[TASK] Hf on Si's site near the interface of Hf0.5Zr0.5O2/SiO2 on Si(001), 1.5 Å into the amorphous SiO2 from interface 2, the first interface of SiO2 with Hf0.5Zr0.5O2, at a site bonded to 4 O (remark: one site in one model; shallow levels aren't counted): single stable charge state over the full range of EF in the Si gap = 0.00 e